Simulation summary

## amorphous SiO2 with 4.1 OH per nm², reaction O-H* + Hf(MeCp)2Me(OMe) → O-Hf(MeCp)2Me* + MeOH (Hf(MeCp)2Me(OMe) = methoxo(methyl)bis(methylcyclopentadienyl)hafnium) at a full inhibitor layer of bis(dimethylamino)dimethylsilane (bound by SiMe2(NMe2)2 + H* → SiC4H12N* + C2H7N; 2.1 per nm²), 1.45 nm² cell
HSE06-D3(BJ)//r2SCAN+rVV10 results
remark: not checked against measurements; one patch of a glass that a learned potential made; the slab has a lower form
transition-state energy (relative to the separated reactants): 0.65 eV
activation barrier (from the adsorbed state): 1.66 eV
shift of the transition-state energy by the inhibitor (inhibited less uninhibited surface, each at its best site): 1.59 eV
reaction energy (from the separated reactants to the adsorbed products): 0.65 eV
reaction energy (from the separated reactants to the separated products): 0.77 eV

## a-HfO2 (6.7 OH/nm²), reaction O-H* + Hf(NMe2)4 → O-Hf(NMe2)3* + HNMe2 (Hf(NMe2)4 = tetrakis(dimethylamido)hafnium) at a full inhibitor layer of butylphosphonic acid (bound by BuPO3H2 + OH* → PC4H10O3* + H2O; 3.3 per nm²), 1.19 nm² supercell
HSE06-D3(BJ)//r2SCAN+rVV10 results
remark: not checked against measurements; from a constrained structure, not a true saddle; one patch of a glass that a learned potential made
transition-state energy (relative to the separated reactants): 1.62 eV
activation barrier (from the adsorbed state): 2.42 eV
shift of the transition-state energy by the inhibitor (inhibited less uninhibited surface, each at its best site): 3.67 eV

## bare W(110), reaction [C2H6N]* + AlMe2(OiPr) → Me* + [C2H6N]AlMe(OiPr) (AlMe2(OiPr) = isopropoxodimethylaluminium) at a full inhibitor layer of bis(dimethylamino)dimethylsilane (bound by SiMe2(NMe2)2 → SiC4H12N* + C2H6N*; 1.3 per nm²), 1.48 nm² cell
rev-vdW-DF2//r2SCAN+rVV10 results
remark: not checked against measurements; the top may be a constrained point on the way into the layer
transition-state energy (relative to the separated reactants): 0.80 eV

## Si32P4O74 model of phosphosilicate glass with one phosphorus atom per eight silicon atoms, reaction Si-O + HBr → Si-Br + H-O of one molecule with one Si-O bond, site selected for a low-lying product state, Si–O distance 1.63 Å, first shell of 4 O for the attacked Si and 2 Si for the leaving O, Si–O–Si = 137°
rev-vdW-DF2 on r2SCAN+rVV10 geometries results
remark: barely checked against measurements; the glass is a bond-switching model; probably about 0.2 eV too low, to judge by coupled cluster on molecules
transition-state energy (relative to the free gas and the empty glass): 2.20 eV
activation barrier (from the molecule's lowest state beside the bond): 2.61 eV

## boron-doped amorphous silica (4 B per 15 Si, Si30B8O72 supercell), reaction B-O + HF → B-F + H-O of one molecule with one B-O bond, single representative site, bond length 1.36 Å, bond angle 143° at the leaving O, nearest neighbors 3 O for the attacked B and 1 B and 1 Si for the leaving O
r2SCAN+rVV10 results
remark: barely checked against measurements; the glass is a bond-switching model; probably about 0.2 eV too low, to judge by coupled cluster on molecules
transition-state energy (relative to the free gas and the empty glass): 0.64 eV
activation barrier (from the molecule's lowest state beside the bond): 1.07 eV

## bare Ru(0001) surface, reaction Hf(NEtMe)4 → C12H31HfN4* + H* (by C-H scission; Hf(NEtMe)4 = tetrakis(ethylmethylamido)hafnium) at a full inhibitor layer of acetic acid (bound by AcOH → C2H3O2* + ½ H2; 7.6 per nm²), 1.57 nm² supercell
r2SCAN+rVV10 results
remark: not checked against measurements; from a constrained structure, not a true saddle; the inhibitors move aside, over an unknown barrier
transition-state energy (relative to the separated reactants): 2.96 eV
activation barrier (from the adsorbed state): 3.67 eV
shift of the transition-state energy by the inhibitor (inhibited less uninhibited surface, each at its best site): 6.41 eV

## a-Al2O3 (7.2 OH/nm²), reaction O-H* + MoO2Br2 → O-MoO2Br* + HBr at a full inhibitor layer of acetylacetone (enol) (bound by Hacac + OH* → C5H7O2* + H2O; 3.6 per nm²), less one molecule per cell,, 1.11 nm² supercell
r2SCAN+rVV10 results
remark: not checked against measurements; an unconfirmed saddle; one patch of a glass that a learned potential made; the slab has a lower form
transition-state energy (relative to the separated reactants): -0.66 eV
activation barrier (from the adsorbed state): 0.44 eV
shift of the transition-state energy by the inhibitor (inhibited less uninhibited surface, each at its best site): 0.36 eV

## amorphous Si3N4 film surface with NH2 and NH site densities of 4.3 and 4.3 nm⁻², respectively, reaction N-H* + Ru(EtCp)(dmpd) → N-Ru(dmpd)* + EtCpH (Ru(EtCp)(dmpd) = (2,4-dimethylpentadienyl)(ethylcyclopentadienyl)ruthenium) at a full inhibitor layer of acetylacetone (enol) (bound by Hacac + NH2* → C5H7O2* + NH3; 3.4 per nm²), less one molecule per cell,, 1.16 nm² supercell
rev-vdW-DF2//r2SCAN+rVV10 results
remark: not checked against measurements; a spectator ligand has slipped on or left its metal; its edge-sharing tetrahedra may be unusually reactive; one patch of a glass that a learned potential made; the slab has a lower form
transition-state energy (relative to the separated reactants): 2.71 eV
shift of the transition-state energy by the inhibitor (inhibited less uninhibited surface, each at its best site): 1.54 eV
reaction energy (from the separated reactants to the adsorbed products): 1.99 eV